DFT results

ZrMoS4 in P-6m2 (on the lattice of ZrMoSe4) was studied in r2SCAN meta-GGA, where its calculated band-gap energy equals 0.00 eV. K₂Zn₆O₇ in P4₂/mnm ((001) in-plane biaxial strain of -1.6%) was studied in r2SCAN meta-GGA, where its E_strained − E_unstrained equals 2.912 meV atom⁻¹ and its average in-plane normal stress (+ tensile, − compressive) equals -2.257 GPa. Within GGA-PBEsol, ordered Ga₀.₆₂₅Al₀.₃₇₅N in Cm (under uniaxial strain of +1% in the [001] direction) is found to have an electron effective mass m* of 0.22 m_e. WMoS₂Se₂ in P6̄m2 (under uniaxial strain of +1% in the [11̄00] direction) was studied in GFN1-xTB (tight binding), where its lowest q = 0 optical phonon frequency ν_opt (minus sign if imaginary) equals 19.97 cm^-1. Within GGA-PBE, ordered Si₀.₁₂₅Ge₀.₈₇₅ in Cm ((010)-plane biaxial strain: +2%, cell clamped out of plane) is found to have an average DOS within approximately ±0.2 eV of the Fermi level of 0.032 states/eV per atom, an E_strained − E_unstrained of 9.016 meV atom⁻¹ and an average in-plane normal stress (+ tensile, − compressive) of 2.962 GPa. Cs₂AgFeCl₆ in P4/mmm was studied in GGA-PBEsol, where its mass density equals 4.097 g/cm³, its mean nearest-neighbour (NN) spacing equals 2.644 Å, its lattice constant a equals 4.983 Å, its c-axis length equals 10.48 Å and its average distance from the Fe site to its 6 nearest neighbors equals 2.429 Å. Sn3SiGe4 in R3 was studied in GGA-PBE, where its average DOS within approximately ±0.2 eV of the Fermi level equals 0.364 states/eV per atom. As measured, unstrained ZnS (zincblende, F-43m) has a band gap of 3.66 eV (300 K, direct). Within HSE06@PBE, zinc-blende ZnS in F4̄3m (under uniaxial strain of -1.6% in the [110] direction) is found to have a calculated band-gap energy of 3.10 eV.